Simulation summary

- Tc₅Si₃ (I4/mcm): GGA-PBEsol volumetric mass density 9.05 g/cm^3, decomposition energy (negative if stable) 50 meV/atom, total DOS at the Fermi energy 0.87 per eV per atom [observed: Tc5Si3 (phase not stated): density 8.968 g/cm³ (X-ray)]
- Sc₂Sb (P4/nmm): r2SCAN+rVV10 volumetric mass density 5.09 g/cm^3, decomposition energy (negative if stable) -31 meV/atom, cohesive energy (E_coh) 4.66 eV per atom, total DOS at the Fermi energy 0.62 per eV per atom
- Tl₂SnSe₄ (P2₁/c): r²SCAN volumetric mass density 5.91 g/cm^3, decomposition energy (negative if stable) 40 meV/atom, cohesive energy (E_coh) 2.88 eV per atom
- åkermanite (Ca₂MgSi₂O₇): r²SCAN volumetric mass density 2.97 g/cm^3, decomposition energy (negative if stable) 21 meV/atom, cohesive energy (E_coh) 6.15 eV per atom [observed: density 2.95 g/cm³ (akermanite, given as relative density)]
- Ca₂CdN₂ (I4/mmm): optB86b-vdW volumetric mass density 4.33 g/cm^3, decomposition energy (negative if stable) -5 meV/atom, total DOS at the Fermi energy 0.07 per eV per atom
- ZnAlBS₄ (I4̄): r2SCAN+rVV10 volumetric mass density 2.97 g/cm^3, decomposition energy (negative if stable) 23 meV/atom, cohesive energy (E_coh) 4.33 eV per atom
- Ag₂TiTeO₆ (R3): r2SCAN+rVV10 volumetric mass density 6.24 g/cm^3, decomposition energy (negative if stable) 2 meV/atom, cohesive energy (E_coh) 4.60 eV per atom
- Cu₂Mn₃O₈ (C2/m): r2SCAN+U volumetric mass density 5.32 g/cm^3, decomposition energy (negative if stable) 12 meV/atom [observed: density 5.23 g/cm³ (monoclinic, single crystal, directly measured density, not X-ray)]
- TaWN (P4/nmm): r²SCAN volumetric mass density 16.88 g/cm^3, decomposition energy (negative if stable) 78 meV/atom, cohesive energy (E_coh) 7.73 eV per atom, total DOS at the Fermi energy 0.22 per eV per atom
- Ta₃Fe₈Al (P3m1): r²SCAN volumetric mass density 10.66 g/cm^3, decomposition energy (negative if stable) 34 meV/atom, cohesive energy (E_coh) 5.51 eV per atom, total DOS at the Fermi energy 0.58 per eV per atom
- Hf₂ON₂ (P1): r²SCAN volumetric mass density 10.49 g/cm^3, decomposition energy (negative if stable) -3 meV/atom, cohesive energy (E_coh) 7.50 eV per atom
- Hf₃Si (P4₂/n): r²SCAN volumetric mass density 11.82 g/cm^3, decomposition energy (negative if stable) 39 meV/atom, cohesive energy (E_coh) 6.49 eV per atom, total DOS at the Fermi energy 0.78 per eV per atom
- BaAs₂S₄ (P2₁/c): r2SCAN+rVV10 volumetric mass density 3.97 g/cm^3, decomposition energy (negative if stable) -2 meV/atom, cohesive energy (E_coh) 3.85 eV per atom
- FeIr₃ (Pm3̄m): r²SCAN volumetric mass density 19.05 g/cm^3, decomposition energy (negative if stable) 31 meV/atom, cohesive energy (E_coh) 6.59 eV per atom, total DOS at the Fermi energy 0.93 per eV per atom [observed: density 19.3 g/cm³ (chengdeite, X-ray density)]
- Zn₅O₂(AsO₄)₂ (P1̄), without spin polarization: r2SCAN+U volumetric mass density 5.25 g/cm^3
- Ag₈CuAs₇Se₁₆ (P1̄): r2SCANh volumetric mass density 6.25 g/cm^3, decomposition energy (negative if stable) 80 meV/atom